DFT results

With PET-MAD-S 1.6 (machine-learned potential), we obtain for Sn4Ge8Se3STe8 in P3m1, no. 156 an elastic constant C44 of 28.74 GPa, a largest normal-mode wavenumber at the simulation cell's Brillouin-zone center of 206.6 cm⁻¹, a mixing enthalpy with respect to P3m1 SnGe2SeTe2 and P3m1 SnGe2STe2 of -0.004 meV per atom, a Poisson's ratio (Hill) of 0.209, a longitudinal sound velocity vl (polycrystalline) of 3.102 km s⁻¹ and a shear sound speed (polycrystalline) of 1.881 km s⁻¹.
With HSEsol, we obtain for a two-dimensional (2D) nanosheet of ordered Sb2Se0.5Te2.5 in P2/m, no. 10 (1 layer) a CBM depth below vacuum of 4.36 eV.
With DFT-LDA, we obtain for Zr2SnGeO8 in I-42m, no. 121 a theoretical energy band gap of 2.52 eV.
When bulk ZnSnP2 (chalcopyrite, I-42d) is measured, the band gap is 1.45 eV. With PBE0@PBE, we obtain for a (110)-oriented surface of chalcopyrite ZnSnP2 (4.0 Å film) a theoretical energy band gap of 2.54 eV.
Calculations on Li4Zn4As3P in P-43m, no. 215 with GGA-PBE yield a formation energy per atom of -0.53 eV/atom.
With GGA-PBE, we obtain for Mo3Co2Si3 in Cmcm, no. 63 a calculated density of 7.748 g cm⁻³, an average nearest-neighbor distance of 2.333 Å, an a-axis lattice constant of 3.626 Å, a cell length b of 9.601 Å, a unit cell dimension c of 12.06 Å and an average distance from Mo to its 15 nearest neighbors of 2.860 Å.
With GGA-PBEsol, we obtain for sulfur substituting for nitrogen (site 1 of 3) in ordered Hf0.25Ti1.75N in Amm2, no. 38 (1 in 8) a mean density of states in a window of roughly ±0.4 eV centred on EF of 0.514 states/eV per atom.
Calculations on a (010)-oriented surface of InGaPAs in Pm, no. 6 (18.3 Å film) with HSE06@PBE yield a CBM depth below vacuum of 3.78 eV.